Simulation summary

DD-r2SCANH predicts that cubic perovskite potassium manganese trichloride (at 4 GPa) has a calculated energy band gap of 6.99 eV.

r2SCAN predicts that tetragonal Ag2AlCuSe4 (I-4, No. 82) (uniaxial [001] strain of +1.2%) has a calculated energy band gap of 0.00 eV.

r2SCAN predicts that monoclinic La7O12Y (Pm, No. 6) has a calculated energy band gap of 2.77 eV.

AM05 predicts that rhombohedral Cd5Se7Zn2 (R3m, No. 160) (biaxially strained by +1% in the (0001) plane) has a calculated energy band gap of 0.70 eV.

r2SCAN+D3(BJ) gives monoclinic S8Ta5 (C2/m, No. 12) (biaxially strained by +0.8% in the (100) plane) a calculated energy band gap of 0.00 eV.

PBEsol gives tetragonal AuCsSe2 (P4/mbm, No. 127) a calculated energy band gap of 0.83 eV.

mBEEF gives trigonal Ge2Ni2Ru5Si2 (P3m1, No. 156) a calculated energy band gap of 0.00 eV.

PBEsol gives pseudobrookite-type aluminium titanate (+2.4% biaxial strain in (001), no Poisson relaxation) a calculated energy band gap of 2.90 eV.

PBEsol gives cubic Gd3InO (Pm-3m, No. 221) a calculated energy band gap of 0.00 eV.

r2SCAN gives tetragonal Ir2LaZn2 (I4/mmm, No. 139) (strained +1.8% in shear between [100] and [001]) a calculated energy band gap of 0.00 eV.

HSEsol predicts that 1T-palladium diselenide (P-3m1, No. 164) has a calculated energy band gap of 0.00 eV. Experiment gives PdSe2 (orthorhombic, Pbca) a band gap of 0.4 eV (polycrystal, thermal gap, p-type).

HSE06 gives monoclinic CuFeO4Sr2 (C2/m, No. 12) a calculated energy band gap of 2.59 eV.